DFT results

At the DFT-r2SCAN level, LiNbO3 (#161) (LiNbO3-type, uniaxial tension along [10-11], other stress components relaxed) (remark: the structure may change to another form before the highest stress; past the first instability in r2SCAN) shows a lateral strain in the [-12-10] direction at 22.5% elongation of -0.6 %.
According to DFT-r2SCAN, RuSi (Pm-3m) (in tension along [111], other stresses relaxed) (remark: past the first instability in r2SCAN) has a lateral strain in the [1-10] direction at 25% elongation of -6.2 %, a lateral strain in the [1-10] direction at 27.5% elongation of -6.7 %, a lateral strain in the [1-10] direction at 30% elongation of -7.2 % and a lateral strain in the [1-10] direction at 32.5% elongation of -7.7 %.
According to DFT-r2SCAN, CoSi2 (#225) (fluorite structure, [111] tension at a constant hydrostatic pressure of 8 GPa, other stress components relaxed, stress and strain relative to the hydrostatic state) (remark: the structure may change to another form before the highest stress) has a lateral strain normal to both the tensile axis and [1-10] at 10% elongation of -3.1 %, a lateral strain normal to both the tensile axis and [1-10] at 12.5% elongation of -3.7 %, a lateral strain normal to both the tensile axis and [1-10] at 15% elongation of -4.2 %, a lateral strain normal to both the tensile axis and [1-10] at 17.5% elongation of -4.6 %, a lateral strain normal to both the tensile axis and [1-10] at 20% elongation of -5.0 % and a lateral strain normal to both the tensile axis and [1-10] at 22.5% elongation of -5.5 %.
At the DFT-r2SCAN level, La2O3 (#164) (A-type structure, in tension along [10-10], other stresses relaxed) shows a lateral strain normal to both the tensile axis and [-12-10] at 15% elongation of -1.4 %, a lateral strain normal to both the tensile axis and [-12-10] at 17.5% elongation of -1.6 %, a lateral strain normal to both the tensile axis and [-12-10] at 20% elongation of -2.2 %, a lateral strain normal to both the tensile axis and [-12-10] at 22.5% elongation of -3.3 %, a lateral strain normal to both the tensile axis and [-12-10] at 24% elongation of -4.5 % and a lateral strain normal to both the tensile axis and [-12-10] at 25% elongation of -5.3 %.
At the DFT-r2SCAN level, CeO2 (#225) (fluorite structure, uniaxial tension along [110], all other stress components relaxed) shows a lateral strain in the [001] direction at 1% elongation of -0.1 %, a lateral strain in the [001] direction at 2.5% elongation of -0.3 %, a lateral strain in the [001] direction at 5% elongation of -0.6 %, a lateral strain in the [001] direction at 7.5% elongation of -0.8 %, a lateral strain in the [001] direction at 10% elongation of -1.0 % and a lateral strain in the [001] direction at 12.5% elongation of -1.2 %.
At the DFT-r2SCAN level, GaAs (#216) (under [111] uniaxial compressive stress) shows a lateral strain in the [1-10] direction at 12% axial compression of 2.9 %, a lateral strain in the [1-10] direction at 14% axial compression of 3.7 %, a lateral strain in the [1-10] direction at 16% axial compression of 4.4 % and a lateral strain in the [1-10] direction at 18% axial compression of 5.2 %.
At the DFT-r2SCAN level, AlN (P63mc) (wurtzite structure, in tension along [2-1-13], other stresses relaxed) shows a lateral strain in the [01-10] direction at 15% elongation of -1.5 %, a lateral strain in the [01-10] direction at 17.5% elongation of -1.5 %, a lateral strain in the [01-10] direction at 20% elongation of -1.4 %, a lateral strain in the [01-10] direction at 22.5% elongation of -1.3 %, a lateral strain in the [01-10] direction at 24.2% elongation of -1.1 % and a lateral strain in the [01-10] direction at 25% elongation of -1.0 %.
According to DFT-r2SCAN, TaN (P-6m2) (WC-type structure, under a constant hydrostatic pressure of 4 GPa, in tension along [0001], other stresses relaxed, stress and strain counted from the hydrostatic state) (remark: past the first instability in r2SCAN) has a lateral strain in the [2-1-10] direction at 32.5% elongation of -2.2 %, a lateral strain in the [2-1-10] direction at 35% elongation of -2.2 % and a lateral strain in the [2-1-10] direction at 37.5% elongation of -2.4 %.
At the DFT-r2SCAN level, Al (#225) (under uniaxial tension along [100], all other stress components relaxed) (remark: past the first instability in r2SCAN) shows a lateral strain normal to both the tensile axis and [010] at 35% elongation of -4.4 % and a lateral strain normal to both the tensile axis and [010] at 37.5% elongation of -4.5 %.
According to DFT-r2SCAN, InSb (#216) (under uniaxial tension along [111], all other stress components relaxed) has a lateral strain normal to both the tensile axis and [1-10] at 15% elongation of -2.0 %, a lateral strain normal to both the tensile axis and [1-10] at 17.5% elongation of -2.0 %, a lateral strain normal to both the tensile axis and [1-10] at 18.8% elongation of -2.0 % and a lateral strain normal to both the tensile axis and [1-10] at 20% elongation of -1.9 %.
According to DFT-r2SCAN, a periodically ordered alloy containing 1 As_Si per 16 Si lattice sites in Si (#227) (neutral Si15As supercell, space group F-43m, uniaxial tension along [111], all other stress components relaxed) has a lateral strain in the [1-10] direction at 1% elongation of -0.2 %, a lateral strain in the [1-10] direction at 2.5% elongation of -0.6 %, a lateral strain in the [1-10] direction at 5% elongation of -1.0 %, a lateral strain in the [1-10] direction at 7.5% elongation of -1.3 %, a lateral strain in the [1-10] direction at 10% elongation of -1.6 % and a lateral strain in the [1-10] direction at 12.5% elongation of -1.8 %.
According to DFT-r2SCAN, Ag (Fm-3m) (in tension along [110], other stresses relaxed) has a lateral strain in the [001] direction at 1% elongation of -0.8 %, a lateral strain in the [001] direction at 2.5% elongation of -2.1 %, a lateral strain in the [001] direction at 5% elongation of -4.2 %, a lateral strain in the [001] direction at 6.2% elongation of -5.4 %, a lateral strain in the [001] direction at 6.9% elongation of -6.0 % and a lateral strain in the [001] direction at 7.5% elongation of -6.5 %.
According to DFT-r2SCAN, C (#227) (constant hydrostatic P = −2 GPa, tension ∥ [100], other σij relaxed, σ and ε referenced to the state under P alone) has a lateral strain normal to both the tensile axis and [010] at 15% elongation of -0.3 %, a lateral strain normal to both the tensile axis and [010] at 17.5% elongation of 0.0 %, a lateral strain normal to both the tensile axis and [010] at 20% elongation of 0.2 %, a lateral strain normal to both the tensile axis and [010] at 22.5% elongation of 0.5 %, a lateral strain normal to both the tensile axis and [010] at 25% elongation of 0.8 % and a lateral strain normal to both the tensile axis and [010] at 27.5% elongation of 1.2 %.
According to DFT-r2SCAN, CdTe (F-43m) (in tension along [111], other stresses relaxed) has a lateral strain in the [1-10] direction at 15% elongation of -2.8 %, a lateral strain in the [1-10] direction at 15.7% elongation of -2.8 %, a lateral strain in the [1-10] direction at 16.2% elongation of -2.8 %, a lateral strain in the [1-10] direction at 16.9% elongation of -2.7 % and a lateral strain in the [1-10] direction at 17.5% elongation of -2.6 %.
According to DFT-r2SCAN, Ta (Im-3m) (under a constant hydrostatic tension of 2 GPa, in tension along [100], other stresses relaxed, stress and strain counted from the hydrostatic state) has a lateral strain in the [010] direction at 1% elongation of -0.4 %, a lateral strain in the [010] direction at 2.5% elongation of -0.9 %, a lateral strain in the [010] direction at 5% elongation of -1.8 %, a lateral strain in the [010] direction at 7.5% elongation of -2.6 %, a lateral strain in the [010] direction at 10% elongation of -3.4 % and a lateral strain in the [010] direction at 12.5% elongation of -4.2 %.
According to DFT-r2SCAN, LiTaO3 (#161) (LiNbO3-type, uniaxial tension along [2-1-10], other stress components relaxed) has a lateral strain normal to both the tensile axis and [01-10] at 1% elongation of -0.3 %, a lateral strain normal to both the tensile axis and [01-10] at 2.5% elongation of -0.6 %, a lateral strain normal to both the tensile axis and [01-10] at 5% elongation of -1.2 %, a lateral strain normal to both the tensile axis and [01-10] at 7.5% elongation of -1.5 %, a lateral strain normal to both the tensile axis and [01-10] at 8.1% elongation of -1.5 % and a lateral strain normal to both the tensile axis and [01-10] at 8.8% elongation of -1.5 %.
According to DFT-r2SCAN, BN (#216) (under uniaxial tension along [110], all other stress components relaxed) has a lateral strain in the [001] direction at 1% elongation of -0.2 %, a lateral strain in the [001] direction at 2.5% elongation of -0.5 %, a lateral strain in the [001] direction at 5% elongation of -1.0 %, a lateral strain in the [001] direction at 7.5% elongation of -1.5 %, a lateral strain in the [001] direction at 10% elongation of -2.0 % and a lateral strain in the [001] direction at 12.5% elongation of -2.4 %.
According to DFT-r2SCAN, Au (Fm-3m) (in tension along [100], other stresses relaxed) (remark: past the first instability in r2SCAN) has a lateral strain normal to both the tensile axis and [010] at 25% elongation of -6.6 %, a lateral strain normal to both the tensile axis and [010] at 27.5% elongation of -6.9 %, a lateral strain normal to both the tensile axis and [010] at 30% elongation of -7.1 %, a lateral strain normal to both the tensile axis and [010] at 32.5% elongation of -7.3 %, a lateral strain normal to both the tensile axis and [010] at 35% elongation of -7.5 % and a lateral strain normal to both the tensile axis and [010] at 37.5% elongation of -7.7 %.
According to DFT-r2SCAN, NiSi (#62) (MnP-type, b < a < c, uniaxial tension along [010], all other stress components relaxed) has a lateral strain normal to both the tensile axis and [100] at 12.5% elongation of -7.6 %, a lateral strain normal to both the tensile axis and [100] at 15% elongation of -10.3 %, a lateral strain normal to both the tensile axis and [100] at 15.8% elongation of -10.9 %, a lateral strain normal to both the tensile axis and [100] at 16.6% elongation of -11.7 %, a lateral strain normal to both the tensile axis and [100] at 17.5% elongation of -12.8 % and a lateral strain normal to both the tensile axis and [100] at 18.1% elongation of -13.5 %.
At the DFT-r2SCAN level, TiN (Fm-3m) (under a constant hydrostatic tension of 2 GPa, in tension along [111], other stresses relaxed, stress and strain counted from the hydrostatic state) (remark: past the first instability in r2SCAN) shows a lateral strain normal to both the tensile axis and [1-10] at 30% elongation of -3.5 %, a lateral strain normal to both the tensile axis and [1-10] at 32.5% elongation of -3.5 %, a lateral strain normal to both the tensile axis and [1-10] at 35% elongation of -3.5 %, a lateral strain normal to both the tensile axis and [1-10] at 37.5% elongation of -3.5 %, a lateral strain normal to both the tensile axis and [1-10] at 40% elongation of -3.6 % and a lateral strain normal to both the tensile axis and [1-10] at 42.5% elongation of -3.6 %.
At the DFT-r2SCAN level, GaP (F-43m) (in tension along [100], other stresses relaxed) shows a lateral strain normal to both the tensile axis and [010] at 1% elongation of -0.3 %, a lateral strain normal to both the tensile axis and [010] at 2.5% elongation of -0.7 %, a lateral strain normal to both the tensile axis and [010] at 5% elongation of -1.3 %, a lateral strain normal to both the tensile axis and [010] at 7.5% elongation of -1.9 %, a lateral strain normal to both the tensile axis and [010] at 10% elongation of -2.4 % and a lateral strain normal to both the tensile axis and [010] at 12.5% elongation of -2.8 %.
According to DFT-r2SCAN, BaTiO3 (#99) (tetragonal perovskite structure, in tension along [001], other stresses relaxed) (remark: in r2SCAN the structure is unstable, or nearly so, even before it's strained; the structure may change to another form before the highest stress) has a lateral strain in the [100] direction at 55% elongation of -7.0 % and a lateral strain in the [100] direction at 57.5% elongation of -6.4 %.
According to DFT-r2SCAN, Cu (#225) (pulled along [111] under a steady isostatic pressure of 8 GPa, otherwise free to deform, stress and strain zeroed after pressurization) has a lateral strain normal to both the tensile axis and [1-10] at 1% elongation of -0.3 %, a lateral strain normal to both the tensile axis and [1-10] at 2.5% elongation of -0.6 %, a lateral strain normal to both the tensile axis and [1-10] at 5% elongation of -1.1 %, a lateral strain normal to both the tensile axis and [1-10] at 7.5% elongation of -1.6 % and a lateral strain normal to both the tensile axis and [1-10] at 10% elongation of -1.9 %.
At the DFT-r2SCAN level, GaN (#186) (wurtzite-type, compressed along [2-1-10] with transverse and shear stresses relaxed to zero) (remark: past the peak, where the crystal may have given way; past the first instability in r2SCAN) shows a lateral strain in the [0001] direction at 28% axial compression of 6.9 %.